Task: estimate the GW (G0W0 from r²SCAN) result for Pb substituting for Sn in Mg3SnSe4 in I-42m (1 in 5).
Answer: calculated largest spacing between adjacent energy levels near the Fermi level 2.045 eV and calculated gap between the highest occupied and lowest unoccupied levels 2.045 eV

Task: estimate the MS1 result for NiCu2Zn3 intermetallic in P4/mmm (remark: doubtful: it includes the strain energy of another functional's geometry).
Answer: ΔH_f -0.1 eV per atom